DFT results

We ran PBE0-D3(BJ)//ωB97X-D3(BJ) on the gas-phase dissociation AlMe2(NHMe) → AlMe(NHMe) + CH3 (remark: not checked against measurements) and found that its D_0 is 3.42 eV.
When the unimolecular gas-phase decomposition of La(SiH₃)Cl₂ to LaCl₂ + SiH₃ is calculated with CCSD(T)//ωB97X-D3(BJ) (remark: not checked against measurements), the D_0 is 2.36 eV.
We ran r2SCAN-D4//ωB97X-D3(BJ) on the gas-phase dissociation AlMe(iPr) → AlMe + iPr (remark: not checked against measurements) and found that its D_0 is 1.49 eV.
We ran B2GP-PLYP-D3(BJ)//ωB97X-D3(BJ) on the gas-phase dissociation SiMe2Et → SiMeEt + CH3 (remark: not checked against measurements) and found that its D_0 is 2.67 eV.
When the unimolecular gas-phase decomposition of Mg(SiH₃)₂ to Mg(SiH₃) + SiH₃ is calculated with ωB97M-V//ωB97X-D3(BJ) (remark: not checked against measurements), the D_0 is 2.56 eV.
We ran B2GP-PLYP-D3(BJ)//ωB97X-D3(BJ) on homolytic cleavage of the Rh–O bond in gaseous RhO (remark: not checked against measurements; a ground state's spin is unsure; an atom's spin-orbit lowering may be too small) and found that its D_0 is 4.26 eV.
When the gas-phase dissociation FeCl2(CO)2 → FeCl2(CO) + CO is calculated with B2GP-PLYP-D3(BJ)//ωB97X-D3(BJ) (remark: not checked against measurements), the D_0 is 0.54 eV.
When the removal of one fluorine atom from an isolated SiFClBr molecule to leave SiClBr is calculated with PBE0-D3(BJ)//ωB97X-D3(BJ) (remark: not checked against measurements), the D_0 is 4.63 eV.